Calculated properties

[DD-r2SCANH] PON (P-6): excess of the smallest direct bandgap over the fundamental bandgap at the DD-r2SCANH level = 0.20 eV
[r2SCAN+rVV10] Y₂C₃Sb (P-1, triclinic): computed energy gap = 0.00 eV
[r2SCAN+U+rVV10] CaCuO₂ (Cmmm, orthorhombic): elastic shear modulus = 48 GPa, modulus of elasticity in tension = 128 GPa
[r²SCAN] MgVMo3N6 (P6322) (remark: the magnetic order is undecided): site magnetic moment (max.) = 0.92 Bohr magnetons, μ_0M_s = 0.00 T, magnitude of the spin polarisation of the Fermi-level density of states = 0.00 %
[r2SCAN+rVV10] BaV2OTe2 (P4/mmm): volumetric mass density = 6.22 g cm⁻³, E_hull (compound itself excluded from the hull) = 138 meV/atom, crystal binding energy relative to isolated atoms = 4.85 eV/atom
[r2SCAN+U+rVV10] FeI₃ (iron(III) iodide) (Fd-3m, cubic): total magnetic moment per atom = 0.00 μB/atom
[r2SCAN+U] GaF (gallium monofluoride) (P4/nmm, tetragonal): formation energy = -1.64 eV/atom
[HSE06+D3] ScHf(CN2)2N (P-1): computed minimum direct band gap = 3.72 eV, volumetric mass density = 4.54 g cm⁻³
[r²SCAN] Mn₄Rh₃Pt (P4/mmm, tetragonal): formation energy = -0.50 eV/atom
[r2SCAN+U] FeScO3 (P63/mmc), (10-10) surface: VBM depth below vacuum = 5.64 eV
[r²SCAN] CaIr₂O₅ (Pm, monoclinic): volumetric mass density = 9.29 g cm⁻³, E_hull (compound itself excluded from the hull) = 78 meV/atom, crystal binding energy relative to isolated atoms = 5.28 eV/atom, DOS at E_F = 0.28 per eV per atom
[r2SCAN+U] NiCr₃O₆ (C2/m, monoclinic): site magnetic moment (max.) = 2.29 Bohr magnetons, μ_0M_s = 1.12 T, magnitude of the spin polarisation of the Fermi-level density of states = 100 %, energy advantage of parallel spin alignment over the best alternative arrangement = 8 meV per magnetic atom